Computed values

rs-AlN with 8.33 cation% Mg and 8.33 cation% Sn, fully relaxed, single Al40Mg4Sn4N48 SQS; LDA (remark: the same calculation in r2SCAN+rVV10 missed its lab check); energy relative to the wurtzite phase 211.0 meV per formula unit
rs-ZnO with 8.33 cation% Na and 8.33 cation% Y, fully relaxed, single Zn40Na4Y4O48 SQS; LDA (remark: the same calculation in r2SCAN+rVV10 missed its lab check); energy relative to the wurtzite phase 91.2 meV per formula unit